Task: estimate the r2SCAN+rVV10 result for BiSb<sub>7</sub>Te<sub>12</sub> in C2/m.
Answer: bulk over shear modulus 1.55, longitudinal sound speed 2.97 km/s, transverse sound speed 1.75 km/s, mean sound speed 1.94 km/s, Debye temperature 180 K and minimum lattice thermal conductivity 0.35 W/(m K)

Task: estimate the r2SCAN+rVV10 result for C<sub>14</sub>H<sub>8</sub>ClCuN<sub>4</sub> in P2/c.
Answer: electron density of states mass 5.1 m_e, effective density of conduction states at 300 K 2.9e+20 per cm³, distance to the next conduction band 0.00 eV, hole mass 9.5 m_e, hole density of states mass 8.4 m_e and effective density of valence states at 300 K 6.1e+20 per cm³

Task: estimate the r²SCAN result for MgPd<sub>6</sub>Sb in P4/mmm.
Answer: electrons per atom (filled shells, Pd 4d) 9.4, band centre from the Fermi level (filled shells, Pd 4d) -2.63 eV, electrons per atom (filled shells, Sb 5s) 1.6, band centre from the Fermi level (filled shells, Sb 5s) -9.70 eV, electrons per atom (filled shells, Sb 5p) 3.0 and band centre from the Fermi level (filled shells, Sb 5p) -4.91 eV

Q: What does HSE give for NaTlBeF<sub>4</sub> in P2<sub>1</sub>/m?
A: The calculated band gap is 5.91 eV.